We ran r2SCAN+rVV10 on a substitutionally disordered alloy of Mo<sub>0.744</sub>Sn<sub>0.256</sub>S<sub>2</sub> (space group R3m, no. 160) (remark: The semilocal gap was 0.12 eV narrower at other k-points than at the end members' valleys, so the gap is too wide by about that) and found that its V/N is 19.4 A^3/atom.